First-principles data

ordered Sn0.25Ge0.75 (#160), uniaxial [11-20] strain of -1% by DFT-LDA → electronic density of states near the Fermi level (within about 0.2 eV) 0.040 states/eV per atom, E_strained − E_unstrained 0.810 meV/atom, uniaxial stress (tension positive) -1.046 GPa
InMnO3 (P63/mmc) by DFT (PBE) → electronic density of states near the Fermi level (within about 0.2 eV) 0.173 states/eV per atom, degree of spin polarisation around EF 36.21 %
SnSi2CGe2 (#44), (001)-plane biaxial strain: -1.2% by DFT (PBE) → electronic density of states near the Fermi level (within about 0.2 eV) 0.230 states/eV per atom
ordered Sn0.4Si0.1Ge0.5 (#44), (001)-plane biaxial strain: +1.5% by r2SCAN meta-GGA → electronic density of states near the Fermi level (within about 0.2 eV) 0.053 states/eV per atom, E_strained − E_unstrained 3.748 meV/atom, mean biaxial stress (tension positive) 1.435 GPa
Ta4VCN4 (#8), uniaxial [001] strain of +3% by DFT (PBE) → electronic density of states near the Fermi level (within about 0.2 eV) 0.394 states/eV per atom, E_strained − E_unstrained 12.83 meV/atom, uniaxial stress (tension positive) 12.96 GPa
SrZrZn4Sb4 (P2/m) by revTPSS → electronic density of states near the Fermi level (within about 0.2 eV) 0.444 states/eV per atom
VMoSe3Te, 2D form by WC → electronic density of states near the Fermi level (within about 0.2 eV) 0.710 states/eV per atom
IrPtAl2 (#123), (001)-plane biaxial strain: +2% by DFT (PBEsol) → electronic density of states near the Fermi level (within about 0.2 eV) 0.273 states/eV per atom, average Fermi velocity 7.496 10⁵ m/s